Compound, Symmetry, Case, Method, Remark, Result
Nb1 Ta1 (010) surface, "Cmmm, No. 65", film 9.3 angstroms in thickness, AM05, -, DOS within ~0.2 eV of EF 1.327 states/eV per atom
Cr1 Sb2 Ti1 (101̄0) surface, "P3̄m1, No. 164", film 7.0 angstroms in thickness, PBEsol, -, DOS within ~0.2 eV of EF 0.676 states/eV per atom; spin polarization near the Fermi level 3.25 %; highest spin magnetic moment among all atomic sites 2.785 μ_B
CsCl-type RuSi (110) surface, "Pm3̄m, No. 221", film 4.2 angstroms in thickness, PBE, doubtful, DOS within ~0.2 eV of EF 0.783 states/eV per atom
Ag1 Co1, "P6̄m2, No. 187", -, PBEsol, -, DOS within ~0.2 eV of EF 1.168 states/eV per atom; avg. Fermi velocity vF 2.984 10⁵ m/s; spin polarization near the Fermi level -73.92 %; highest spin magnetic moment among all atomic sites 1.745 μ_B